Computed values

Task: estimate the r2SCAN meta-GGA result for Sc2RuIn in P4/mmm.
Answer: density 6.57 g/cm³, energy above competing phases -30 meV/atom, cohesive energy 4.84 eV/atom and states at Fermi level 0.31 per eV per atom

Task: estimate the r2SCAN+rVV10 result for Lu$_{5}$PtTe$_{4}$ in I4/m.
Answer: density 9.69 g/cm³, energy above competing phases 64 meV/atom, cohesive energy 5.26 eV/atom and states at Fermi level 0.76 per eV per atom